DFT results

crystal	symmetry	case	theory	remark	result
fluorite-type niobium dihydride	Fm-3m	relaxed using the r2SCAN functional	LAK	-	resistivity–mean free path product, constant-λ approximation 8.07 ×10⁻¹⁶ Ω m²
MgZn2-type LuOs2	-	-	hybrid DFT (HSE06)	not checked against measurements	product of bulk resistivity and electron mean free path for current along a, with constant mean free path 16.8 ×10⁻¹⁶ Ω m²; (ρ₀λ)_c, constant mean free path 6.89 ×10⁻¹⁶ Ω m²; directionally averaged resistivity–mean free path product, constant-λ approximation 11.4 ×10⁻¹⁶ Ω m²
H4HfV2	I4_1/a	relaxed using the r2SCAN functional	LAK	-	product of bulk resistivity and electron mean free path for current along a, with constant mean free path 12.9 ×10⁻¹⁶ Ω m²; (ρ₀λ)_c, constant mean free path 17.7 ×10⁻¹⁶ Ω m²; ρλ product (constant mean free path, from the direction-averaged conductivity) 14.2 ×10⁻¹⁶ Ω m²
RhSn2	I4/mcm	r2SCAN structure	DFT (PBEsol)	-	product of bulk resistivity and electron mean free path for current along a, with constant mean free path 13.2 ×10⁻¹⁶ Ω m²; (ρ₀λ)_c, constant mean free path 19.5 ×10⁻¹⁶ Ω m²; ρλ product (constant mean free path, from the direction-averaged conductivity) 14.8 ×10⁻¹⁶ Ω m²
orthorhombic Ge5Y3	-	at the r2SCAN equilibrium geometry, lattice constants ordered a < c < b	DFT (PBEsol)	-	product of bulk resistivity and electron mean free path for current along a, with constant mean free path 29.5 ×10⁻¹⁶ Ω m²; ρλ along the b axis at constant λ 18.4 ×10⁻¹⁶ Ω m²; (ρ₀λ)_c, constant mean free path 55.3 ×10⁻¹⁶ Ω m²; ρλ product (constant mean free path, from the direction-averaged conductivity) 28.2 ×10⁻¹⁶ Ω m²
CaCu5	P6/mmm	-	RPBE	not checked against measurements	product of bulk resistivity and electron mean free path for current along a, with constant mean free path 13.2 ×10⁻¹⁶ Ω m²; (ρ₀λ)_c, constant mean free path 7.02 ×10⁻¹⁶ Ω m²; directionally averaged resistivity–mean free path product, constant-λ approximation 10.2 ×10⁻¹⁶ Ω m²
antiperovskite InLa3N	-	relaxed using the r2SCAN functional	LAK	without dispersion, so weakly bound layers or chains may lie too far apart	resistivity–mean free path product, constant-λ approximation 25.8 ×10⁻¹⁶ Ω m²
Ge2LuNi2	I4/mmm	relaxed using the r2SCAN functional	hybrid DFT (HSE06)	-	product of bulk resistivity and electron mean free path for current along a, with constant mean free path 12.4 ×10⁻¹⁶ Ω m²; (ρ₀λ)_c, constant mean free path 8.00 ×10⁻¹⁶ Ω m²; ρλ product (constant mean free path, from the direction-averaged conductivity) 10.5 ×10⁻¹⁶ Ω m²
In4NiSr	Cmcm	at the r2SCAN equilibrium geometry, lattice constants ordered a < c < b	LAK	-	product of bulk resistivity and electron mean free path for current along a, with constant mean free path 12.2 ×10⁻¹⁶ Ω m²; ρλ along the b axis at constant λ 25.3 ×10⁻¹⁶ Ω m²; (ρ₀λ)_c, constant mean free path 17.6 ×10⁻¹⁶ Ω m²; ρλ product (constant mean free path, from the direction-averaged conductivity) 16.8 ×10⁻¹⁶ Ω m²
TiP-type zirconium monophosphide	-	relaxed using the r2SCAN functional	LAK	-	product of bulk resistivity and electron mean free path for current along a, with constant mean free path 21.0 ×10⁻¹⁶ Ω m²; (ρ₀λ)_c, constant mean free path 38.1 ×10⁻¹⁶ Ω m²; ρλ product (constant mean free path, from the direction-averaged conductivity) 24.7 ×10⁻¹⁶ Ω m²
CuSb3Zr5	P6_3/mcm	relaxed using the r2SCAN functional	hybrid DFT (HSE06)	-	product of bulk resistivity and electron mean free path for current along a, with constant mean free path 41.0 ×10⁻¹⁶ Ω m²; (ρ₀λ)_c, constant mean free path 12.9 ×10⁻¹⁶ Ω m²; ρλ product (constant mean free path, from the direction-averaged conductivity) 23.7 ×10⁻¹⁶ Ω m²
AuInLu	P-62m	relaxed using the r2SCAN functional	DFT (r2SCAN)	-	product of bulk resistivity and electron mean free path for current along a, with constant mean free path 64.0 ×10⁻¹⁶ Ω m²; (ρ₀λ)_c, constant mean free path 10.7 ×10⁻¹⁶ Ω m²; ρλ product (constant mean free path, from the direction-averaged conductivity) 24.0 ×10⁻¹⁶ Ω m²